1. Co interstitial in a-Ge₂As₃Se₅, charge state q = +1, arithmetic mean over cells: PBEsol on r²SCAN geometries (remark: not checked against measurements; a learned potential made the glass; the guest binds to a flaw of the glass in some cells) migration barrier over 10 Å from the lowest-energy site 1.26 eV
2. Pt interstitial in a-HfO₂, charge state q = 0, arithmetic mean over cells: DD-PBE0 on r²SCAN geometries (remark: not checked against measurements; a learned potential made the glass; a lower path may be missing) migration barrier over 10 Å from the lowest-energy site 3.15 eV
3. Co interstitial in a-As₂Se₃, charge state q = 0, arithmetic mean over cells: r2SCAN meta-GGA (remark: not checked against measurements; a learned potential made the glass; the guest binds to a flaw of the glass in some cells; a lower path may be missing) migration barrier over 10 Å from the lowest-energy site 1.43 eV
4. one Sr interstitial in hydrogenated amorphous silicon carbide, a-SiC:H, at 42% H, charge state q = 0, arithmetic mean over cells: DD-PBE0 on r²SCAN geometries (remark: not checked against measurements; the glass is a bond-switching model; a lower path may be missing) migration barrier over 10 Å from the lowest-energy site 2.92 eV
5. cobalt interstitial in hydrogenated SiCN glass, 21 at.% hydrogen, charge state q = +1, arithmetic mean over cells: r²SCAN+rVV10 on r²SCAN geometries (remark: not checked against measurements; the glass is a bond-switching model; the guest binds to a flaw of the glass in some cells; the glass settles at the lowest site, which raises the barrier; a lower path may be missing) migration barrier over 10 Å from the lowest-energy site 2.77 eV
6. interstitial Mn in fluorinated silica glass (SiOF) containing 7% F, charge state q = 0, arithmetic mean over cells: r2SCAN meta-GGA (remark: not checked against measurements; the glass is a bond-switching model; charge or spin leaves the guest in some cells) migration barrier over 10 Å from the lowest-energy site 2.28 eV
7. Co interstitial in a-TiSi₂O₆, charge state q = 0, arithmetic mean over cells: r²SCAN+rVV10 on r²SCAN geometries (remark: not checked against measurements; a learned potential made the glass; charge or spin leaves the guest in some cells) migration barrier over 10 Å from the lowest-energy site 0.97 eV
8. interstitial Cr solute atom in hydrogen-containing amorphous silicon nitride (SiN:H, 20% H), charge state q = 0, arithmetic mean over cells: r2SCAN meta-GGA (remark: not checked against measurements; the glass is a bond-switching model; a lower path may be missing; the guest binds to a flaw of the glass in some cells) migration barrier over 10 Å from the lowest-energy site 2.66 eV